First-principles data

O_i at the 52.2° Σ75 (3 -4 0)/(2 -11 10) asymmetric GB in RuAl (CsCl type), MLFF-screened site, rank 3 out of 127 counting from the most stable, areal solute concentration 0.75 atoms/nm² | r²SCAN (remark: not checked against measurements) | segregation energy from its most stable site in bulk RuAl (negative if bound): -1.72 eV